At the PET-OMat-S (machine-learned potential) level, ordered CuIn0.5Ga0.5Te2 (I-4, No. 82) shows a volume of 29.7 Å³/atom.